{"compound": "CVMo", "space_group": "P3m1", "system": "1/1 SL", "method": "HSE", "remark": "doubtful: it includes the strain energy of another functional's geometry", "enthalpy of formation [eV atom⁻¹]": -0.40}
{"compound": "B2AsP", "space_group": "Pmc21", "method": "MS2", "remark": "doubtful: it includes the strain energy of another functional's geometry", "enthalpy of formation [eV atom⁻¹]": -0.31}
{"compound": "inverse Heusler Fe2NiAl", "method": "RPA@PBEsol", "remark": "doubtful: it includes the strain energy of another functional's geometry", "enthalpy of formation [eV atom⁻¹]": -0.26}
{"compound": "Sr4Hg3Ga", "space_group": "Pmm2", "method": "GGA-PBEsol", "enthalpy of formation [eV atom⁻¹]": -0.50}
{"compound": "tetragonal Mo2B", "space_group": "I4/mcm", "lab value": "formation enthalpy -106.8 kJ/mol (tetragonal)", "method": "RPA@r2SCAN", "enthalpy of formation [eV atom⁻¹]": -0.33}
{"compound": "hafnium carbide (Hf2C)", "space_group": "P-3m1", "method": "SOGGA", "enthalpy of formation [eV atom⁻¹]": -0.69}
{"compound": "ordered ZnS0.5Te0.25Se0.25", "space_group": "I-4", "system": "1/1 SL", "method": "SCAN+rVV10", "remark": "doubtful: it includes the strain energy of another functional's geometry", "enthalpy of formation [eV atom⁻¹]": -0.76}
{"compound": "intermetallic Fe2Pt3Co", "space_group": "P4/mmm", "method": "r2SCAN+rVV10", "remark": "doubtful: it includes the strain energy of another functional's geometry", "enthalpy of formation [eV atom⁻¹]": -0.27}
{"compound": "Mn4BC", "space_group": "Pbcm", "system": "2/2 SL", "method": "PET-OMat-S (machine-learned potential)", "enthalpy of formation [eV atom⁻¹]": -0.17}
{"compound": "NbMoCN", "space_group": "P-3m1", "system": "2/2 SL", "method": "TM", "enthalpy of formation [eV atom⁻¹]": -0.51}
{"compound": "cubic Laves phase LaAl2", "space_group": "Fd-3m", "lab value": "formation enthalpy -36 kcal/mol (298 K)", "method": "GGA-PBEsol", "enthalpy of formation [eV atom⁻¹]": -0.51}
{"compound": "ordered ZnTe0.25S0.25Se0.5", "space_group": "I-4", "system": "1/1 SL", "method": "MS0", "remark": "doubtful: it includes the strain energy of another functional's geometry", "enthalpy of formation [eV atom⁻¹]": -0.64}
{"compound": "Ti6GeSb", "space_group": "C2/m", "system": "2/2 SL", "method": "WC", "enthalpy of formation [eV atom⁻¹]": -0.43}
{"compound": "palladium nickel platinum silicide (Pd2NiPtSi2)", "space_group": "P-4m2", "system": "1/1 SL", "method": "HSE", "enthalpy of formation [eV atom⁻¹]": -0.81}
{"compound": "MgCuAgSnTe4", "space_group": "P222", "system": "1/1 SL", "method": "LDA", "remark": "doubtful: it includes the strain energy of another functional's geometry", "enthalpy of formation [eV atom⁻¹]": -0.16}
{"compound": "BiSeI", "space_group": "P63mc", "lab value": "BiSeI (Pnma): formation enthalpy -27.2 kcal/mol (vapour pressure measurement)", "method": "rVV10", "remark": "doubtful: it includes the strain energy of another functional's geometry", "enthalpy of formation [eV atom⁻¹]": -0.58}
{"compound": "intermetallic Zr2Ta2FeCo", "space_group": "P422", "system": "2/2 SL", "method": "MACE-MPA-0 (machine-learned potential)", "enthalpy of formation [eV atom⁻¹]": -0.16}
{"compound": "copper scandium sulfide (CuScS2)", "space_group": "I-42d", "method": "rSCAN", "remark": "doubtful: it includes the strain energy of another functional's geometry", "enthalpy of formation [eV atom⁻¹]": -1.37}
{"compound": "intermetallic TiZnGa", "space_group": "P63/mmc", "method": "SOGGA", "enthalpy of formation [eV atom⁻¹]": -0.40}
{"compound": "gold tin antimonide (AuSn4Sb)", "space_group": "R-3m", "method": "PET-OMat-S (machine-learned potential)", "enthalpy of formation [eV atom⁻¹]": -0.02}
{"compound": "intermetallic FeCo2Ni2Pt", "space_group": "Amm2", "system": "1/1 SL", "method": "GGA-PBEsol", "enthalpy of formation [eV atom⁻¹]": -0.07}
{"compound": "titanium vanadium boride (TiVB2)", "space_group": "P21/m", "system": "4/4 SL", "method": "r²SCAN", "enthalpy of formation [eV atom⁻¹]": -0.88}
{"compound": "LiSeAsS", "space_group": "Pm", "method": "GGA-PBEsol", "enthalpy of formation [eV atom⁻¹]": -0.62}
{"compound": "ordered Ta0.5Nb0.5Au3Zn2", "space_group": "P4/mmm", "system": "2/2 SL", "method": "r²SCAN", "enthalpy of formation [eV atom⁻¹]": -0.19}